Computed values

compound, space group, functional, mean distance from Cr to its 6 nearest neighbours [Å], mean distance from Mn to its 6 nearest neighbours [Å]
RbMn2Cr3S8, Cm, DFT (PBEsol), 2.375, 2.339